Computed values

H-passivated Si(100)-(2×1), each dimer atom bonded to one H, reaction Si-H* + Si2Cl6 → Si-Si(SiCl3)Cl2* + HCl (ligand exchange on a hydrogen-ended surface; SiCl3 = trichlorosilyl), surface cell area 1.18 nm² / transition-state theory on ωB97M-V//r2SCAN+rVV10 with a CCSD(T) cluster correction (remark: not checked against measurements) / log10[k(300 °C)/s⁻¹], starting from the adsorbed state: -5.2 / log10[k(400 °C)/s⁻¹], starting from the adsorbed state: -2.4